First-principles data

Q: What does PBEsol on r2SCAN+rVV10 geometries give for a substrate-free Hf0.5Zr0.5O2 film with a thickness of 6 cation layers, cut parallel to the (011) plane of the polar Pca21 crystal (c as the polar axis, Hf and Zr alternating plane by plane, 1 by 2 supercell of area 75 Å² with 1 O²⁻ shifted to its positive face from its negative face) (remark: not checked against measurements; the bare film is only metastable)?
A: The per-pair energy of adding charges to the surfaces of the bare film (negative means energetically favourable) is -2.195 eV.

Q: What does LDA on r2SCAN+rVV10 geometries give for an unsupported (111) nanosheet comprising 5 cationic layers of c-ZrO2 (Fm-3m) (2 H2O(ads) per side per cell, cell area 45 Å²) (remark: the same calculation in r2SCAN+rVV10 missed its lab check; the film left that phase as it relaxed, and what it became depends on the search; the bare film was held to its symmetry)?
A: The ΔE_ads per H2O vs. the bare slab (exothermic if negative) is -1.577 eV.